Calculated properties

AlGaF$_6$ (space group R$\bar{3}$), under biaxial strain of +0.75% in the (0001) plane
functional: PBE
cell length a: 5.105 Å
c-axis length: 12.91 Å
crystal density: 3.602 g/cm3
mean distance to the closest neighbouring atom: 1.840 Å
shortest center-to-vertex distance in the Al coordination polyhedron: 1.828 Å
maximum distance from Al to its first-shell neighbors: 1.828 Å

trigonal LiNbO$_3$, under biaxial strain of +1.5% in the (11$\bar{2}$0) plane
functional: PBEsol
cell length a: 5.179 Å
c-axis length: 14.02 Å
crystal density: 4.580 g/cm3
mean distance to the closest neighbouring atom: 1.915 Å
shortest center-to-vertex distance in the Nb coordination polyhedron: 1.872 Å
maximum distance from Nb to its first-shell neighbors: 2.163 Å
measured: unstrained LiNbO3 (R3c): density = 4.64 g/cm³ (298 K); unstrained LiNbO3 (hexagonal, R3c): a = 5.147, c = 13.862 Å

AgCu2Al (space group Imm2)
functional: PBEsol
cell length a: 3.711 Å
unit-cell edge length b: 3.745 Å
c-axis length: 23.19 Å
crystal density: 8.099 g/cm3
mean distance to the closest neighbouring atom: 2.609 Å
shortest center-to-vertex distance in the Ag coordination polyhedron: 2.636 Å

TaNbN$_2$ (space group P$\bar{6}$)
functional: PBEsol
cell length a: 5.189 Å
c-axis length: 5.789 Å
crystal density: 11.14 g/cm3
mean distance to the closest neighbouring atom: 2.073 Å

GeSi$_7$ (space group Pmm2), at p = 2 GPa
functional: PBEsol
cell length a: 3.837 Å
unit-cell edge length b: 7.672 Å
c-axis length: 5.407 Å
crystal density: 2.809 g/cm3
mean distance to the closest neighbouring atom: 2.339 Å

Fe$_4$GeSi$_3$ (space group R3)
functional: PBE
cell length a: 6.368 Å
c-axis length: 7.872 Å
crystal density: 6.853 g/cm3
mean distance to the closest neighbouring atom: 2.304 Å
shortest center-to-vertex distance in the Si coordination polyhedron: 2.292 Å
maximum distance from Si to its first-shell neighbors: 2.823 Å

WMoO$_6$ (space group P4cc), at p = 2.5 GPa
functional: PBEsol
cell length a: 5.148 Å
c-axis length: 7.858 Å
crystal density: 5.992 g/cm3
mean distance to the closest neighbouring atom: 1.816 Å
shortest center-to-vertex distance in the Mo coordination polyhedron: 1.719 Å
maximum distance from Mo to its first-shell neighbors: 1.888 Å

MgGeO$_3$ (space group P4mm), at p = 1 GPa
functional: PBE+D3(BJ)
cell length a: 3.485 Å
c-axis length: 4.649 Å
crystal density: 4.261 g/cm3
mean distance to the closest neighbouring atom: 1.863 Å
shortest center-to-vertex distance in the Mg coordination polyhedron: 2.082 Å
maximum distance from Mg to its first-shell neighbors: 2.082 Å
measured: MgGeO3 (ilmenite, R-3) at ambient pressure: density = 4.97 g/cm³

TiIr$_3$O$_8$ (space group C2/m)
functional: PBEsol
cell length a: 9.039 Å
unit-cell edge length b: 6.189 Å
c-axis length: 4.532 Å
crystal density: 9.858 g/cm3
mean distance to the closest neighbouring atom: 1.959 Å
interaxial angle β in the conventional cell: 90.31 degrees

2H-WSSe
functional: PBE+D3(BJ)
cell length a: 3.215 Å
c-axis length: 12.44 Å
crystal density: 8.797 g/cm3
mean distance to the closest neighbouring atom: 2.451 Å

ScAlN$_2$ (space group Pna2$_1$), under biaxial strain of -2.25% in the (100) plane
functional: PBEsol
cell length a: 5.963 Å
unit-cell edge length b: 6.695 Å
crystal density: 3.553 g/cm3
mean distance to the closest neighbouring atom: 1.921 Å
shortest center-to-vertex distance in the N coordination polyhedron: 1.861 Å
maximum distance from N to its first-shell neighbors: 2.169 Å

SnSi$_5$C$_6$ (space group P3m1), -2% [0001] uniaxial strain
functional: PBE
cell length a: 3.184 Å
c-axis length: 15.36 Å
crystal density: 4.077 g/cm3
mean distance to the closest neighbouring atom: 1.887 Å
shortest center-to-vertex distance in the Sn coordination polyhedron: 2.048 Å
maximum distance from Sn to its first-shell neighbors: 2.176 Å

Cd$_3$SSe$_2$ (space group P$\bar{3}$m1)
functional: r2SCAN
cell length a: 3.970 Å
c-axis length: 9.725 Å
crystal density: 6.596 g/cm3
mean distance to the closest neighbouring atom: 2.796 Å

ZnTiCO (space group R3m), +1.5% biaxial strain in the (10-10) plane
functional: PBE
cell length a: 3.397 Å
c-axis length: 15.47 Å
crystal density: 4.490 g/cm3
mean distance to the closest neighbouring atom: 1.929 Å
shortest center-to-vertex distance in the O coordination polyhedron: 2.018 Å
maximum distance from O to its first-shell neighbors: 2.030 Å

Pd$_2$TeSe$_3$ (space group P2$_1$), +0.5% [001] uniaxial strain
functional: PBEsol
cell length a: 6.246 Å
unit-cell edge length b: 6.239 Å
c-axis length: 6.297 Å
crystal density: 7.816 g/cm3
mean distance to the closest neighbouring atom: 2.565 Å
shortest center-to-vertex distance in the Se coordination polyhedron: 2.546 Å

TiWO$_5$ (space group Pmn2$_1$), under biaxial strain of +1.2% in the (001) plane
functional: r2SCAN
cell length a: 3.837 Å
unit-cell edge length b: 3.920 Å
c-axis length: 12.46 Å
crystal density: 5.524 g/cm3
mean distance to the closest neighbouring atom: 1.807 Å
shortest center-to-vertex distance in the O coordination polyhedron: 1.695 Å